Computed values

Formula & Symmetry & Case & Method & Result & experiment \\
\hline
Ga5 Pt1 Y3 & #189 & - & r²SCAN & calculated VBM–CBM gap 0.00 eV & - \\
Ra4 S3 Se1 & #65 & - & r2SCAN+rVV10 & Ra–S nearest-neighbor distance 3.28 Å; Ra–Se nearest-neighbor distance 3.36 Å & - \\
Ir2 Mg1 Ru1 Y3 Zn2 & #38 & - & r²SCAN & B_0 109 GPa & - \\
Na4 Np3 S8 Th1 & #166 & 237Np nuclear gamma resonance (NGR) spectrum & r²SCAN & isomer shift at Np nuclei (NpAl₂ standard) 24 mm/s & - \\
Be3 Rb2 S4 & #72 & - & HSE06 & calculated smallest valence-to-conduction band separation at the same k-point 4.38 eV; calculated SOC-corrected band gap 4.34 eV & - \\
Cl6 Ni1 Rb2 & #225 & - & r2SCAN+U+rVV10 & B_0 20 GPa & - \\
Cs3 S8 Sc3 Zr1 & #166 & - & r2SCAN+rVV10 & average Bader volume of Cs 34.1 Å^3; average Bader volume of Sc 10.2 Å^3; average Bader volume of Zr 12.5 Å^3; average Bader volume of S 30.4 Å^3 & - \\
Au1 P1 Sr2 & #225 & - & r2SCAN+rVV10 & B_0 52 GPa & - \\
Cl2 Ta1 Te2 & #12 & - & r2SCAN+rVV10 & intralayer electron effective mass 0.58 m0; n-type DOS effective mass 1.9 m0; effective conduction band density of states (300 K) 6.4e+19 cm^-3; energy separation to the next conduction band 1.33 eV; hole mass 1.5 m0; in-plane effective mass of holes 2.4 m0 & - \\
alpha-AgCuPO₄ & - & - & r²SCAN & Ag-site V_zz -7.24 ×10²¹ V/m²; asymmetry parameter of the electric field gradient at Ag 0.80; Cu-site V_zz -12.4 ×10²¹ V/m²; asymmetry parameter of the electric field gradient at Cu 0.35; Cu quadrupolar coupling constant C_Q (absolute value) 66.0 MHz; highest NQR transition frequency for Cu 33.6 MHz & - \\
O7 Ru2 Sr2 & #227 & - & r²SCAN & volume-normalized absorption cross section of a small nanosphere in water (400–700 nm) 19 μm²/μm³; volume-normalized absorption cross section of a small nanosphere in water (700–1350 nm) 4.0 μm²/μm³ & - \\
C14H15NO4 & P-1 & - & r2SCAN+rVV10 & V/N 8.4 Å³ per atom & - \\
AuTeCl7 & P-1 & - & r2SCAN+rVV10 & stiffness coefficient c11 27.7 GPa; stiffness coefficient c12 8.0 GPa; stiffness coefficient c13 7.9 GPa; stiffness coefficient c22 16.3 GPa; stiffness coefficient c23 7.9 GPa; stiffness coefficient c33 12.8 GPa & - \\
In1 Se2 V1 & #187 & - & r²SCAN & enthalpy of formation -0.69 eV per atom & - \\
Ag3 Sc1 & #223 & - & r²SCAN & ε_2 at 3 eV excluding the intraband (Drude) term 11; ε_2 at 5 eV excluding the intraband (Drude) term 6.1 & - \\
La2IrZn7 & P-4m2 & - & r²SCAN & stiffness coefficient c11 111 GPa; stiffness coefficient c12 59.7 GPa; stiffness coefficient c13 74.4 GPa; stiffness coefficient c33 106 GPa; stiffness coefficient c44 21.9 GPa; stiffness coefficient c66 16.5 GPa & - \\
Hf2Ti3TaN6 & C2/m & - & r²SCAN & stiffness coefficient c44 203 GPa; stiffness coefficient c55 192 GPa; stiffness coefficient c66 161 GPa; stiffness coefficient c15 -47.4 GPa; stiffness coefficient c25 28.3 GPa; stiffness coefficient c35 -1.3 GPa & - \\
Ca1 Cu1 La1 Si3 & #69 & - & r²SCAN & enthalpy of formation -0.66 eV per atom & - \\
Sc4Ni3Ga & R-3m & - & r²SCAN & Sc 3d partial density of states at the Fermi level per eV per Sc atom 0.49; Ni 3d partial density of states at the Fermi level per eV per Ni atom 0.44; Ga 4s partial density of states at the Fermi level per eV per Ga atom 0.020; Ga 4p partial density of states at the Fermi level per eV per Ga atom 0.26 & - \\
B1 CdTe & - & - & HSE06 & calculated SOC-corrected band gap 0.00 eV & CdTe (F-43m): band gap 1.45 eV (298 K) \\
Rb2CuAuF8 & Immm & - & r²SCAN & energy above the convex hull 37 meV per atom; E_coh 3.36 eV per atom; crystal density 4.92 g cm⁻³; SOC-corrected formation energy -2.052 eV per atom & - \\
Ba1 F6 Te1 & #12 & - & r²SCAN & enthalpy of formation -2.87 eV per atom & - \\
F2 Mg1 & #141 & - & r²SCAN & r2SCAN E_g w/o SOC 8.03 eV & F2 Mg1 (P42/mnm): optical gap 11.8 eV (single crystal, approximate one-photon absorption edge) \\
Br2 I2 Se1 Tl6 & #12 & - & r2SCAN+rVV10 & Br-site V_zz -6.56 ×10²¹ V/m²; asymmetry parameter of the electric field gradient at Br 0.19; Br quadrupolar coupling constant C_Q (absolute value) 48.9 MHz; highest NQR transition frequency for Br 24.6 MHz & - \\